Simulation summary

Zn4N2HF (space group F222) by DFT (PBEsol) (remark: doubtful: it relaxed to a cell whose proportions differ from the given one's by over 8%) → enthalpy of mixing ΔH_mix from the I41/amd end members Zn2NF and Zn2NH 11.62 meV atom⁻¹